Simulation summary

OH-terminated α-cristobalite SiO2(101) bearing 4.9 single Si–OH groups per square nanometer, Bi atom (in C6H18BiClSbSi2; bonded to Cl and Sb, and to O of the surface) of the adsorbed product of the step O-BiCl2* + Sb(SiMe3)3 → O-BiCl(Sb(SiMe3)2)* + SiMe3Cl (earlier: BiCl3 binds at O-H and loses Cl as HCl), coverage 0.61 per nm² by r2SCAN ΔSCF on r2SCAN+rVV10 geometries (remark: not checked against measurements; the product may have lower forms) → initial-state contribution to the bismuth 4f7/2 chemical shift from bismuth with 3 bonded chlorine neighbours in BiCl3 vapour -0.91 eV